{"formula": "ordered Mg₀.₄Hg₀.₄Zn₀.₂Se", "sg": "Imm2", "xc": "r²SCAN-L", "enthalpy of formation [eV per atom]": -0.77}
{"formula": "NaLaRuH₆", "sg": "F4̄3m", "xc": "RPA@r²SCAN", "remark": "doubtful: it includes the strain energy of another functional's geometry", "enthalpy of formation [eV per atom]": -0.50}
{"formula": "Mg₆Rh₂Pt", "sg": "P3̄m1", "xc": "DFT-r2SCAN", "a [angstrom]": 4.506, "length of lattice vector c [angstrom]": 8.493, "density [g/cm^3]": 6.079, "average nearest-neighbor distance [angstrom]": 2.656}
{"formula": "Co₁₃Fe₃", "sg": "Amm2", "xc": "DFT-r2SCAN", "density of states within about 0.4 eV of the Fermi energy [states/eV per atom]": 0.676, "spin polarisation of the electronic states near the Fermi level [%]": -64.42, "largest local spin magnetic moment μ_spin [Bohr magnetons]": 2.798}
{"formula": "CaOF", "sg": "C2/m", "case": "+1.2% biaxial strain in the (001) plane", "xc": "DFT-r2SCAN", "theoretical energy gap [eV]": 4.21}
{"formula": "K2PdBr3Cl", "sg": "Amm2", "xc": "DFT-PBEsol", "E_onset (α = 10 μm⁻¹) [eV]": 2.900, "optical reflectivity at a wavelength of 589 nm [%]": 13.73, "RI at 589 nm": 2.177, "imaginary refractive index (589 nm)": 0.024, "RI at 193 nm": 1.882, "imaginary refractive index (193 nm)": 0.368}
{"formula": "PrRuSi", "sg": "P4/nmm", "case": "on the lattice of PrNiSi", "xc": "DFT-PBEsol", "average nearest-neighbor distance [angstrom]": 2.585, "mean Ru-site bond distance (CN = 4) [angstrom]": 2.377}
{"formula": "NaCaTiBiO₆", "sg": "F4̄3m", "xc": "DFT-r2SCAN", "enthalpy of formation [eV per atom]": -2.25}